formula & symmetry & case & functional & remark & result \\
\hline
HgCdS2 & P3m1 & P3m1-type order, 33% pairs of dissimilar atoms & PET-MAD-S 1.6+D3(BJ) (machine-learned potential) & - & mean atomic volume 25.4 Å3/atom \\
CuBr & P6_3/mmc & - & MS2 & - & ΔE (vs. Pa-3 phase) -0.80 meV atom⁻¹ \\
BiCuBr2I2 & P2/m & at a pressure of 1.5 GPa & DFT (LDA) & doubtful: the gap is so narrow that the bands may be inverted & harmonic mean of the directional hole effective masses 0.678 m0 \\
CdPbS2 & R3m & - & SCAN & - & mean atomic volume 29.5 Å3/atom \\
V2NbTaO10 & Pm & - & DFT-PBEsol & - & m_e* 1.29 m0 \\
Ga4In3Sb2As5 & R3m & - & DFT-r2SCAN & - & mean atomic volume 27.0 Å3/atom \\
AlLiPI & P6_3mc & - & DFT-PBEsol & - & calculated density 3.118 g/cm^3; mean nearest-neighbour (NN) spacing 2.415 Å; a 4.233 Å; length of lattice vector c 13.16 Å; average of the 4 shortest interatomic distances from the I site 2.936 Å \\
Al2PSb & P3m1 & -3% uniaxial strain along [11-20] & DFT-PBEsol & - & lowest zone-center optical phonon frequency (negative if imaginary) 54.72 cm^-1 \\
KSbS2 & C2/c & applied [001]–[010] shear of +1.12% & DFT-PBEsol & - & m_e* 0.44 m0 \\
NaInO & P4/mmm & - & DFT-PBEsol & - & calculated density 5.127 g/cm^3; mean nearest-neighbour (NN) spacing 2.271 Å; a 3.347 Å; length of lattice vector c 4.446 Å; average of the 4 shortest interatomic distances from the Na site 2.367 Å \\
Zr3Hf2S10 & I4/mmm & - & DFT-PBEsol & - & mean density of states in a window of roughly ±0.4 eV centred on E_F 0.246 states/eV per atom \\
TiO2(B) & C2/m & +3% biaxial strain in the (001) plane & rigid-ion Morse (force field) & doubtful: it relaxed to a cell whose proportions differ from the given one's by over 8% & strain energy 18.99 meV atom⁻¹; ⟨σ_∥⟩ (tension positive) 7.687 GPa \\
InScO3 & C2/m & on the lattice of InGaO3 & DFT-r2SCAN & - & harmonic mean of the directional hole effective masses 2.212 m0 \\
TaFePbO5 & C2/c & - & PBE+U & - & mean atomic volume 14.7 Å3/atom \\
NiMnF4 & Cmmm & - & PW91+U & - & largest local magnetic moment (spin contribution) 4.441 μ_B \\
Zn2Cd2SeSTe2 & P3m1 & - & PET-OMat-S (machine-learned potential) & - & B_0 45 GPa \\
HFeSe2 & Pnnm & +1.5% (100) biaxial strain & DFT (LDA) & - & maximum distance from Se to its first-shell neighbors 1.700 Å; ε_zz (z normal to the (100) plane) -1.427 % \\
In2AgRhBa & I4mm & - & DFT-PBEsol & - & mean density of states in a window of roughly ±0.2 eV centred on E_F 0.605 states/eV per atom \\
RuRhAl2 & Pm & - & DFT-r2SCAN & - & min. NN distance for Rh 2.563 Å \\
AgHf2 & I4/mmm & - & DFT-PBEsol & - & mean density of states in a window of roughly ±0.2 eV centred on E_F 0.416 states/eV per atom; mean magnitude of the group velocity on the Fermi surface 4.699 10⁵ m/s; ħω_p (directional average) 3.724 eV; intraband plasma frequency ω_p (E ∥ ab) 3.686 eV; unscreened plasma frequency along c 3.800 eV; ρ × λ (directional average) 18.89 10⁻¹⁶ Ω m² \\
NbTiN2 & I4_1/amd & - & WC & - & mean density of states in a window of roughly ±0.2 eV centred on E_F 0.471 states/eV per atom \\
Nb2Ti7 & P-6m2 & under uniaxial strain of -0.8% in the [0001] direction & DFT-PBE & - & computed E_gap 0.00 eV \\
NbCu3Se2S2 & Cmm2 & +0.5% (001) biaxial strain & DFT-PBE & doubtful & m_e* 1.14 m0 \\
VRu3O6 & R3 & - & DFT-PBEsol & doubtful & calculated density 7.519 g/cm^3; mean nearest-neighbour (NN) spacing 1.943 Å; a 4.711 Å; length of lattice vector c 15.52 Å; average of the 6 shortest interatomic distances from the Ru site 2.049 Å \\